crystal, symmetry, functional, remark, Hf2ZrTiO8–Mo2ZrTiO8 mixing energy (C222 endmembers as reference) [meV atom⁻¹]
HfMoZrTiO8, P2, DFT-LDA, doubtful: it includes the strain energy of another functional's geometry, 29.71